Formula, System, Theory, Remark, Result
non-crystalline Ga-Zn oxide of metal composition Ga:Zn = 2:1, "O atom (bonded to 2 Ga and 1 Zn at 1.82 to 2.00 Å), sample 3, generated by quenching, no defect introduced", r²SCAN, such values missed their lab check; a learned potential made the glass, quadrupole coupling C_Q of ¹⁷O 5.92 MHz; field-gradient asymmetry η 0.40
amorphous oxide with a metal composition of In:Ga:Zn = 2:1:1, "O atom (bonded to 3 In and 1 Zn; 3.41 Å from the defect) at an O vacancy (charge 0; the missing O was bonded to 2 In, 1 Ga and 1 Zn; nearest metals Ga at 2.2 Å, Zn at 2.2 Å, In at 2.3 Å, In at 2.6 Å and In at 3.0 Å)", HSE06 on r2SCAN geometries, such values missed their lab check; a learned potential made the glass; includes a lasting rearrangement of the glass, quadrupole coupling C_Q of ¹⁷O 1.72 MHz
amorphous oxide with a metal composition of In:Ga:Zn = 1:3:6, "O atom (bonded to 1 Ga and 2 Zn; 3.02 Å from the defect) at interstitial H (charge -1; as a hydroxyl; nearest metals Zn at 2.6 Å, Zn at 2.7 Å, Zn at 2.9 Å, Ga at 3.0 Å and In at 3.2 Å)", LAK on r2SCAN geometries, "such values missed their lab check; a learned potential made the glass; it may ionize in a larger cell; metals trap two of the electrons, and in HSE06 such forms are almost never as stable as charge +1", quadrupole coupling C_Q of ¹⁷O 4.70 MHz
amorphous In-Ga-Zn oxide (In:Ga:Zn = 2:3:1), "O atom (bonded to 3 In and 1 Ga; to 2 In, 1 Ga and 1 Zn without the defect; 3.73 Å from the defect) at interstitial H (charge -1; as a hydroxyl; nearest metals Ga at 2.5 Å, In at 2.6 Å, In at 2.7 Å, In at 3.0 Å and In at 3.2 Å)", LAK on r2SCAN geometries, "such values missed their lab check; a learned potential made the glass; it may ionize in a larger cell; metals trap two of the electrons, and in HSE06 such forms are almost never as stable as charge +1", quadrupole coupling C_Q of ¹⁷O 2.89 MHz
non-crystalline In-Ga oxide of metal composition In:Ga = 1:2, "O atom (bonded to 3 Ga; 3.41 Å from the defect) at interstitial H (charge -1; as H on metal; nearest metals Ga at 1.5 Å, In at 2.7 Å, Ga at 2.8 Å, Ga at 3.5 Å and Ga at 3.6 Å)", r²SCAN, such values missed their lab check; a learned potential made the glass; usually not the lowest form at this charge; includes a lasting rearrangement of the glass, quadrupole coupling C_Q of ¹⁷O 6.30 MHz; field-gradient asymmetry η 0.34
non-crystalline Ga-Zn oxide of metal composition Ga:Zn = 1:1, "O atom (of a hydroxyl; neighbours Ga at 1.87 Å (which has 4 O), Zn at 2.10 Å (4 O); H at 0.961 Å; 0.96 Å from the defect) at interstitial H (charge -1; as a hydroxyl; nearest metals Ga at 2.4 Å, Ga at 2.6 Å, Zn at 2.7 Å, Ga at 2.8 Å and Ga at 2.8 Å)", HSE06 on r2SCAN geometries, such values missed their lab check; a learned potential made the glass; metals trap two of the electrons, quadrupole coupling C_Q of ¹⁷O -6.24 MHz; field-gradient asymmetry η 0.65
amorphous oxide with a metal composition of In:Ga:Zn = 1:1:2, "O atom (bonded to 1 Ga and 3 Zn at 1.90 to 2.07 Å), sample 8, generated by quenching, no defect introduced", HSE06 on r2SCAN geometries, "such values missed their lab check; a learned potential made the glass; the sign means little, as η is near 1", quadrupole coupling C_Q of ¹⁷O -3.56 MHz
non-crystalline In-Zn oxide of metal composition In:Zn = 1:1, "O atom (neighbours Zn at 1.87 Å (which has 3 O), Zn at 1.94 Å (4 O), Zn at 2.03 Å (4 O), Zn at 2.14 Å (4 O); 2.28 Å from the defect) at an O vacancy (charge +2; the missing O was bonded to 1 In and 2 Zn; nearest metals Zn at 2.1 Å, Zn at 2.1 Å, In at 2.5 Å, In at 3.4 Å and Zn at 3.5 Å)", r²SCAN, such values missed their lab check; a learned potential made the glass, quadrupole coupling C_Q of ¹⁷O 4.43 MHz; field-gradient asymmetry η 0.63
non-crystalline Ga-Zn oxide of metal composition Ga:Zn = 1:2, "O atom (bonded to 3 Ga; 3.33 Å from the defect) at an O vacancy holding one H (charge +1; as H on metal; the missing O was bonded to 1 Ga and 3 Zn; nearest metals Zn at 1.8 Å, Zn at 1.9 Å, Zn at 2.8 Å, Ga at 3.0 Å and Zn at 3.2 Å)", r²SCAN, such values missed their lab check; a learned potential made the glass; includes a lasting rearrangement of the glass, quadrupole coupling C_Q of ¹⁷O 5.99 MHz; field-gradient asymmetry η 0.30
non-crystalline In-Ga oxide of metal composition In:Ga = 1:1, "O atom (bonded to 4 In; 3.08 Å from the defect) at interstitial H (charge -1; as a hydroxyl; nearest metals Ga at 2.3 Å, Ga at 2.5 Å, In at 2.5 Å, In at 3.2 Å and In at 3.2 Å)", HSE06 on r2SCAN geometries, "such values missed their lab check; a learned potential made the glass; metals trap two of the electrons, and in HSE06 such forms are almost never as stable as charge +1; includes a lasting rearrangement of the glass; the sign means little, as η is near 1", quadrupole coupling C_Q of ¹⁷O 3.21 MHz
amorphous Ga-Zn oxide (Ga:Zn = 5:1), "O atom (bonded to 3 Ga; 3.74 Å from the defect) at an O vacancy (charge +2; the missing O was bonded to 3 Ga; nearest metals Ga at 1.9 Å, Ga at 2.2 Å, Ga at 2.3 Å, Ga at 3.0 Å and Ga at 3.5 Å)", HSE06 on r2SCAN geometries, such values missed their lab check; a learned potential made the glass, quadrupole coupling C_Q of ¹⁷O 3.71 MHz
amorphous oxide with a metal composition of In:Ga:Zn = 3:2:1, "O atom (bonded to 1 In and 2 Ga at 1.83 to 2.13 Å), sample 3, generated by quenching, no defect introduced", HSE06 on r2SCAN geometries, such values missed their lab check; a learned potential made the glass, quadrupole coupling C_Q of ¹⁷O 6.39 MHz
non-crystalline In-Ga oxide of metal composition In:Ga = 2:1, "O atom (bonded to 2 In and 1 Ga; to 3 In and 1 Ga without the defect; 2.14 Å from the defect) at an O vacancy (charge +2; the missing O was bonded to 2 In and 1 Ga; nearest metals Ga at 2.1 Å, In at 2.3 Å, In at 2.4 Å, In at 3.4 Å and In at 3.6 Å)", r²SCAN, such values missed their lab check; a learned potential made the glass, quadrupole coupling C_Q of ¹⁷O 3.93 MHz; field-gradient asymmetry η 0.53
In2O3 in the amorphous state, "O atom (bonded to 3 In; to 4 In without the defect; 3.94 Å from the defect) at an O vacancy (charge 0; the missing O was bonded to 4 In; nearest metals In at 1.9 Å, In at 2.1 Å, In at 2.3 Å, In at 2.8 Å and In at 3.9 Å)", HSE06 on r2SCAN geometries, such values missed their lab check; a learned potential made the glass; the structure isn't a minimum in HSE06; it may ionize in a larger cell, quadrupole coupling C_Q of ¹⁷O -4.69 MHz
amorphous oxide with a metal composition of In:Ga:Zn = 4:1:1, "O atom (bonded to 3 In; 2.80 Å from the defect) at an O vacancy (charge 0; the missing O was bonded to 4 In; nearest metals In at 2.0 Å, In at 2.1 Å, In at 2.5 Å, In at 2.7 Å and Ga at 3.4 Å)", LAK on r2SCAN geometries, such values missed their lab check; a learned potential made the glass, quadrupole coupling C_Q of ¹⁷O 4.81 MHz
amorphous Ga2O3, "O atom (bonded to 2 Ga; to 3 Ga without the defect; 1.68 Å from the defect) at an O vacancy (charge +2; the missing O was bonded to 3 Ga; nearest metals Ga at 1.6 Å, Ga at 2.0 Å, Ga at 2.1 Å, Ga at 3.6 Å and Ga at 3.6 Å)", r²SCAN, "such values missed their lab check; a learned potential made the glass; includes a lasting rearrangement of the glass; the sign means little, as η is near 1", quadrupole coupling C_Q of ¹⁷O 5.22 MHz; field-gradient asymmetry η 0.99
non-crystalline In-Zn oxide of metal composition In:Zn = 2:1, "O atom (bonded to 2 In and 1 Zn at 2.03 to 2.13 Å), sample 8, generated by quenching, no defect introduced", HSE06 on r2SCAN geometries, such values missed their lab check; a learned potential made the glass, quadrupole coupling C_Q of ¹⁷O -4.83 MHz
underdense amorphous InGaZnO4 of density 5.24 g/cm³, "O atom (bonded to 1 Ga and 2 Zn; 2.79 Å from the defect) at an O vacancy (charge 0; the missing O was bonded to 2 Ga and 1 Zn; nearest metals Ga at 1.3 Å, Ga at 1.5 Å, Zn at 3.1 Å, Ga at 3.9 Å and In at 3.9 Å)", LAK on r2SCAN geometries, "such values missed their lab check; a learned potential made the glass; the sign means little, as η is near 1", quadrupole coupling C_Q of ¹⁷O -4.27 MHz
amorphous oxide with a metal composition of In:Ga:Zn = 1:2:1, "O atom (bonded to 1 Ga and 3 Zn; 3.39 Å from the defect) at an O vacancy (charge +2; the missing O was bonded to 2 Ga and 2 Zn; nearest metals Ga at 2.1 Å, Zn at 2.2 Å, Zn at 2.5 Å, Ga at 2.6 Å and Ga at 3.4 Å)", HSE06 on r2SCAN geometries, such values missed their lab check; a learned potential made the glass, quadrupole coupling C_Q of ¹⁷O -3.17 MHz
amorphous oxide with a metal composition of In:Ga:Zn = 2:1:3, "O atom (bonded to 1 In and 2 Ga; 3.41 Å from the defect) at an O vacancy holding one H (charge -1; as H on metal; the missing O was bonded to 2 In and 1 Ga; nearest metals In at 1.9 Å, Ga at 1.9 Å, In at 2.4 Å, Zn at 2.6 Å and Zn at 3.3 Å)", HSE06 on r2SCAN geometries, "such values missed their lab check; a learned potential made the glass; it may ionize in a larger cell; metals trap two of the electrons, and in HSE06 such forms are almost never as stable as charge +1", quadrupole coupling C_Q of ¹⁷O 3.80 MHz
amorphous oxide with a metal composition of In:Ga:Zn = 5:1:6, "O atom (bonded to 3 In and 1 Zn at 2.08 to 2.40 Å), sample 7, generated by quenching, no defect introduced", r²SCAN, such values missed their lab check; a learned potential made the glass, quadrupole coupling C_Q of ¹⁷O 3.61 MHz; field-gradient asymmetry η 0.08
non-crystalline In-Zn oxide of metal composition In:Zn = 1:2, "O atom (bonded to 1 In and 3 Zn; 3.87 Å from the defect) at interstitial H (charge -1; as a hydroxyl; nearest metals Zn at 2.4 Å, Zn at 2.4 Å, In at 2.6 Å, In at 2.7 Å and Zn at 2.7 Å)", r²SCAN, "such values missed their lab check; a learned potential made the glass; it may ionize in a larger cell; metals trap two of the electrons, and in HSE06 such forms are almost never as stable as charge +1; includes a lasting rearrangement of the glass", quadrupole coupling C_Q of ¹⁷O -3.98 MHz; field-gradient asymmetry η 0.49
non-crystalline In-Ga oxide of metal composition In:Ga = 3:1, "O atom (bonded to 3 In; 2.97 Å from the defect) at an O vacancy holding one H (charge +1; as H on metal; the missing O was bonded to 3 In; nearest metals In at 2.2 Å, In at 2.5 Å, In at 2.6 Å, In at 2.8 Å and Ga at 3.0 Å)", LAK on r2SCAN geometries, such values missed their lab check; a learned potential made the glass, quadrupole coupling C_Q of ¹⁷O 4.65 MHz
non-crystalline In-Ga oxide of metal composition In:Ga = 1:5, "O atom (bonded to 2 In and 1 Ga; 3.29 Å from the defect) at interstitial H (charge +1; as a hydroxyl; nearest metals Ga at 2.3 Å, In at 2.4 Å, Ga at 2.5 Å, In at 2.7 Å and Ga at 2.8 Å)", r²SCAN, such values missed their lab check; a learned potential made the glass, quadrupole coupling C_Q of ¹⁷O 4.77 MHz; field-gradient asymmetry η 0.28
non-crystalline In-Zn oxide of metal composition In:Zn = 5:1, "O atom (bonded to 3 In and 1 Zn; 2.79 Å from the defect) at an O vacancy holding two H (charge +2; as one H on metal and a hydroxyl; the missing O was bonded to 3 In; nearest metals In at 2.0 Å, In at 2.3 Å, In at 2.7 Å, Zn at 2.8 Å and In at 3.5 Å)", r²SCAN, such values missed their lab check; a learned potential made the glass, quadrupole coupling C_Q of ¹⁷O 2.80 MHz; field-gradient asymmetry η 0.84
amorphous oxide with a metal composition of In:Ga:Zn = 1:3:2, "O atom (bonded to 1 In and 2 Ga; 3.63 Å from the defect) at interstitial H (charge -1; as H on metal; nearest metals Ga at 1.8 Å, In at 2.1 Å, Ga at 2.5 Å, Zn at 2.6 Å and Ga at 2.6 Å)", LAK on r2SCAN geometries, such values missed their lab check; a learned potential made the glass; usually not the lowest form at this charge, quadrupole coupling C_Q of ¹⁷O 4.54 MHz
non-crystalline In-Zn oxide of metal composition In:Zn = 1:3, "O atom (bonded to 2 In and 2 Zn at 1.96 to 2.16 Å), sample 7, generated by quenching, no defect introduced", r²SCAN, such values missed their lab check; a learned potential made the glass, quadrupole coupling C_Q of ¹⁷O 1.76 MHz; field-gradient asymmetry η 0.70
amorphous oxide with a metal composition of In:Ga:Zn = 10:1:1, "O atom (bonded to 4 In; 3.42 Å from the defect) at an O vacancy (charge +2; the missing O was bonded to 2 In and 1 Zn; nearest metals Zn at 2.2 Å, In at 2.3 Å, In at 2.9 Å, Ga at 3.0 Å and In at 3.6 Å)", LAK on r2SCAN geometries, such values missed their lab check; a learned potential made the glass, quadrupole coupling C_Q of ¹⁷O -3.64 MHz
amorphous oxide with a metal composition of In:Ga:Zn = 3:1:1, "O atom (bonded to 3 In and 1 Ga; 3.02 Å from the defect) at an O vacancy holding two H (charge +2; as one H on metal and a hydroxyl; the missing O was bonded to 3 In and 1 Zn; nearest metals In at 2.1 Å, In at 2.2 Å, Zn at 2.7 Å, In at 2.7 Å and Zn at 2.9 Å)", r²SCAN, such values missed their lab check; a learned potential made the glass, quadrupole coupling C_Q of ¹⁷O -1.16 MHz; field-gradient asymmetry η 0.72
amorphous oxide with a metal composition of In:Ga:Zn = 2:1:2, "O atom (bonded to 2 In and 2 Zn; 3.74 Å from the defect) at interstitial H (charge -1; as a hydroxyl; nearest metals Zn at 2.5 Å, In at 2.7 Å, In at 2.8 Å, In at 3.0 Å and Zn at 3.1 Å)", LAK on r2SCAN geometries, "such values missed their lab check; a learned potential made the glass; metals trap two of the electrons, and in HSE06 such forms are almost never as stable as charge +1; includes a lasting rearrangement of the glass", quadrupole coupling C_Q of ¹⁷O 2.40 MHz
amorphous oxide with a metal composition of In:Ga:Zn = 1:1:4, "O atom (bonded to 4 Zn; 2.99 Å from the defect) at an O vacancy (charge +2; the missing O was bonded to 1 In, 1 Ga and 2 Zn; nearest metals Zn at 2.6 Å, In at 2.6 Å, Ga at 2.7 Å, Zn at 2.8 Å and Ga at 3.2 Å)", LAK on r2SCAN geometries, such values missed their lab check; a learned potential made the glass, quadrupole coupling C_Q of ¹⁷O 1.75 MHz